Formula & Symmetry & Case & Method & Remark & Highest optical phonon frequency at Γ [cm-1] \\
\hline
ZrPd2In & Fm-3m & - & r2SCAN & without LO-TO splitting & 166 \\
Pb$_3$SnSeTe$_3$ & #123 & biaxially strained by +1% in the (001) plane & optB88-vdW & without LO-TO splitting & 112 \\
V$_3$In & #223 & - & r2SCAN & without LO-TO splitting & 250 \\
ordered SnGe$_{1.5}$Si$_{0.5}$N$_4$ & #160 & -1.5% uniaxial deformation along [0001] & PBEsol & without LO-TO splitting & 888 \\
Ga$_2$SSe$_2$ & #44 & - & PET-OMat-S (machine-learned potential) & without LO-TO splitting & 366 \\
Cu$_2$GeSe$_3$ & #36 & - & PBEsol & without LO-TO splitting & 271 \\
PNO & I212121 & +2% biaxial strain in the (010) plane & r2SCAN & without LO-TO splitting & 1306 \\
Mg$_2$Pd$_2$Sn & #71 & - & PET-OMat-S (machine-learned potential) & without LO-TO splitting & 287 \\
Mg$_7$Ga & #225 & - & LDA & without LO-TO splitting & 291 \\
Lu3YO & Pm-3m & at 0.5 GPa & PBEsol & without LO-TO splitting & 270 \\
L12 Fe3Ga & Pm-3m & - & LDA & without LO-TO splitting & 312 \\
KNaSnF$_6$ & #149 & - & PBEsol & without LO-TO splitting & 540 \\
Ti4SiO & P2/m & - & vdW-DF2 & without LO-TO splitting & 538 \\
RhGaS & #31 & +1% uniaxial deformation along [010] & PBEsol & without LO-TO splitting & 406 \\
Ca$_2$PtH$_4$ & #139 & - & PET-OMat-S (machine-learned potential) & without LO-TO splitting & 2010 \\
SrGeP$_2$O$_8$ & #12 & +1% uniaxial deformation along [010] & r2SCAN & without LO-TO splitting & 1205 \\